HSE06 gives Cs<sub>4</sub>BaCl<sub>6</sub> [R-3c, no. 167] a computed least direct gap of 6.26 eV.
optB86b-vdW gives BS [R3m, no. 160] a net moment of 0.0 μB/atom.